Calculations on a S$_{\mathrm{O}}$ center (6-fold site) in TaEuBa$_{2}$O$_{6}$ [I4/m] (1 in 18) with DFT (PBEsol) yield a density of states within about 0.4 eV of the Fermi energy of 0.661 states/eV per atom, a spin polarization P close to the Fermi level of 99.58 %, a net μ$_{spin}$ per cell of 18 μ_B and a highest spin magnetic moment among all atomic sites of 6.065 μ_B.